Calculated properties

[DFT (r2SCAN)] ScIr3B2 (P6/mmm) (remark: the magnetic order is undecided): largest site-resolved magnetic moment = 0.24 μ_B, volume magnetization μ_0M = 0.05 T, modulus of the electron spin polarization P(E_F) = 26 %, ferromagnetic stabilization energy relative to the lowest competing magnetic order = -1 meV per magnetic atom
[hybrid DFT (HSE06)] GeSb4Se4 (P-3m1, trigonal): atomic volume = 29.6 Å^3/atom
[r²SCAN+DMFT at 600 K with a fixed double counting] Fe2Ni7 (P-31m): sensitivity of the electrical resistivity to a factor-of-ten decrease in the assumed scattering rate = 22 %, paramagnetic-state power factor at 600 K from dynamical mean-field theory = 6.8 μW/(cm K²), paramagnetic DMFT electronic thermal conductivity at 600 K = 26.4 W m⁻¹ K⁻¹
[r²SCAN with the gap of HSE06, with independent particles] AgGaTe2 (I-42d, tetragonal): maximum principal index of refraction at λ = 1550 nm = 3.12
[r²SCAN+rVV10] KSbS2 (C2/c, monoclinic): lowest zone-center optical phonon frequency = 52 cm-1, ω_max(Γ) with LO–TO splitting = 346 cm-1, mean wavenumber of the polar vibrational modes = 108 cm-1
[DFT (r2SCAN)] Cu2MgSiTe3Se (Cm, monoclinic): theoretical Kane energy at the minimum direct band gap = 1.12 eV
[the bands' velocities (r²SCAN, with PBEsol's spin-orbit correction)] LiHf3Te6 (P-3m1): bare plasma frequency from the r2SCAN functional, after any correction for spin-orbit effects = 2.50 eV
[DFT (r2SCAN)] ZrMoN2 (P63/mmc): bulk modulus B_0 = 292 GPa
[DFT (r2SCAN)] Ga8O5(BO4)(BO3)3 (Cm, monoclinic): BTE-calculated LTC along the a axis at room temperature using r2SCAN = 4.74 W m⁻¹ K⁻¹, lattice thermal cond. κ_latt ∥ b (T = 300 K, r2SCAN, Boltzmann eq.) = 7.26 W m⁻¹ K⁻¹, c-axis phonon thermal conductivity κ_ph at room temperature (Boltzmann transport equation, r²SCAN meta-GGA) = 4.38 W m⁻¹ K⁻¹, mean free path above which phonons carry half of the heat at room temperature (Boltzmann transport, r²SCAN) = 52.5 nm, isotropic average of the lattice thermal conductivity tensor at room temperature without isotopic disorder (phonon Boltzmann equation, r2SCAN meta-GGA) = 5.36 W m⁻¹ K⁻¹, relative weight of four-phonon processes in the scattering of heat-conducting phonons at room temperature (r2SCAN Boltzmann transport) = 7.2 %
[DFT (r2SCAN)] BaSrDySbO6 (F-43m, cubic), (311) surface plane (remark: may be polar): specific surface energy = 1.48 J/m2
[vdW-DF-cx] SiTeS (P2_1/c, monoclinic): formation energy = -0.30 eV/atom
[HSE06, with a whole hole] ordered K1.5Na0.5SO4 (P-3m1, trigonal), element: S, hole: whole: HSE06 S K-edge energy at the first inflection point = 2479.3 eV, S K-edge first-peak energy (HSE06) = 2479.8 eV, HSE06 σ_abs at the first S K-edge XAS peak = 1.182 Mb, energy of the strongest S K-edge peak (HSE06) = 2479.8 eV
[r²SCAN+rVV10] La3Co2TlSn6 (Cmmm, orthorhombic): bulk modulus B_0 = 75 GPa
[r²SCAN+rVV10] CaCdSeS (P3m1): bulk modulus B_0 = 42 GPa
[DFT (r2SCAN)] Ir2InB2 (Cmmm, orthorhombic): formation energy = 0.11 eV/atom
[Boltzmann equation in PET-OMat, on a structure that the potential relaxed and DFT didn't, with Ge's mass set to 54.9] Ca2Ge3O8 (C2/m, monoclinic), temperature: 300, mass of: Ge, mass: 54.9: κ_C/(κ_P + κ_C) at room temperature (MLIP-based phonon BTE, mass substitution on one element) = 11.00 %, 4ph share of the total scattering rate of heat-carrying phonons at room temperature (phonon BTE with an ML potential, mass substitution on one element) = 7.0 %, Λ_50 at room temperature (phonon BTE, MLIP, mass of one element changed) = 20.4 nm, lattice thermal conductivity along the a axis at room temperature from the Boltzmann transport equation using a machine learning interatomic potential, with the mass of one element altered = 5.12 W m⁻¹ K⁻¹, MLIP-based phonon thermal conductivity in the b direction at room temperature from Boltzmann transport theory with one element's mass artificially altered = 4.30 W m⁻¹ K⁻¹, lattice thermal conductivity along the c axis at room temperature (BTE, machine-learning potential) with the atomic mass of one element changed = 6.58 W m⁻¹ K⁻¹